Simulation summary

Within r²SCAN, Fe2ZnAl3 (I4_122, No. 98) is found to have a net moment of 0.00 μB per atom.
Ni3BiN (Cmcm, No. 63) was studied in r2SCAN+rVV10 (remark: the magnetic order is undecided), where its net moment equals 0.04 μB per atom.
Zn5Te3Se2 (I4/mmm, No. 139) was studied in r2SCAN+rVV10, where its net moment equals 0.00 μB per atom.
Within r²SCAN, Ni2BeAlAs (P3m1, No. 156) is found to have a net moment of 0.00 μB per atom.
Within r2SCAN+U+rVV10, CoInTeO5 (P3) (remark: the magnetic order is undecided) is found to have a net moment of 0.00 μB per atom.
Within r²SCAN, Bi3InO6 (R-3, No. 148) is found to have a net moment of 0.00 μB per atom.
Within r²SCAN, U5Co3Ni (P3m1, No. 156) (remark: the magnetic order is undecided) is found to have a net moment of 0.52 μB per atom.
Within r²SCAN, CaMn4Al6Si2 (Immm, No. 71) is found to have a net moment of 0.00 μB per atom.
Within r²SCAN, ZrTaMn4 (R3m, No. 160) is found to have a net moment of 0.77 μB per atom.
Within r²SCAN, CaAl4As4S (P3m1, No. 156) is found to have a net moment of 0.00 μB per atom.
TlInAs2 (Cmmm, No. 65) was studied in r2SCAN+rVV10, where its net moment equals 0.00 μB per atom.
Ga6Se (Pmna) was studied in r²SCAN, where its net moment equals 0.00 μB per atom.
Within B3LYP, Tl2WO6 (P321, No. 150) is found to have a net moment of 0.00 μB per atom.
Within r2SCAN+rVV10, Fr4SrCdTe4 (I222) is found to have a net moment of 0.00 μB per atom.
Within r2SCAN+U, Be2V(PO4)2 (P-3, No. 147) is found to have a net moment of 0.00 μB per atom.
Ba4CuAlSb4 (I222) was studied in r2SCAN+rVV10, where its net moment equals 0.00 μB per atom.
Ta3Al3Bi4 (C2/m, No. 12) was studied in r2SCAN+rVV10, where its net moment equals 0.00 μB per atom.
LaVMn2 (P-3m1, No. 164) was studied in r²SCAN, where its net moment equals 0.00 μB per atom.
Within r²SCAN, ScMnAl2Si2 (P6_3/mmc, No. 194) is found to have a net moment of 0.01 μB per atom.
FeCrO3 (R-3, No. 148) was studied in r2SCAN+U, where its net moment equals 0.60 μB per atom.
PbSn3Te4 (Pm-3m, No. 221) was studied in r2SCAN+rVV10, where its net moment equals 0.00 μB per atom.
Within r²SCAN, Nb3C3Sb (R3m) is found to have a net moment of 0.00 μB per atom.
YGaO2 (R-3m, No. 166) was studied in r²SCAN, where its net moment equals 0.00 μB per atom.
LiB2C5N (Pnma, No. 62) was studied in r²SCAN, where its net moment equals 0.00 μB per atom.